DFT results

With an NMR calculation (GIPAW in r2SCAN-L), we obtain for AgCdF₃ (Pnma) (element: Cd) a ¹¹³Cd chemical shielding span (σ33 − σ11) of 81 ppm.